Calculated properties

LiTiRhSn in F4̄3m / M06-SX / average volume per atom 15 Å³/atom
C₉Cl₅N in P1̄ / TASK / hole conductivity effective mass (directional harmonic mean) 3.314 m₀
VNi₂Si₃ in P4̄m2 / PBEsol / average volume per atom 13 Å³/atom
SrLaAgSe₃ in C2/m, (010) biaxial strain, ε = +0.75% / PET-OMAD-S (machine-learned potential) / average volume per atom 27 Å³/atom
sinoite (disilicon dinitride oxide), shear strain of +2.4% between the [100] and [010] directions / HSE06 / computed band gap 6.6 eV
Nb₄Ru₂NiAl₉ in P4mm / optB86b-vdW / DOS within ~0.4 eV of E_F 0.685 states/eV per atom
CoRh₃Cu₄Al₈ in Imm2 / r2SCAN / a 5.052 Å / b 8.017 Å / lattice constant c 10.21 Å / calculated density 6.727 g cm⁻³ / average nearest-neighbor distance 2.516 Å / shortest Cu–neighbor distance in the first coordination shell 2.510 Å
Mg7Se6Te in R3m / PBEsol / average volume per atom 27 Å³/atom
Nb₄W in I4/m / WC / computed band gap 0.0 eV
Pb2HfSnO6 in P4/mmm / GW (G0W0@r2SCAN) / computed E_g^dir 3.187 eV
Mg₂La₃Sn in Cmmm / r2SCAN / DOS within ~0.2 eV of E_F 0.912 states/eV per atom
PuPd₂Si₂ in I4/mmm, +2.4% (110) biaxial strain, out-of-plane dimension fixed / HSE06 (remark: doubtful: the result may have an error that comes from the set-up or the analysis) / maximum local spin moment 4.859 Bohr magnetons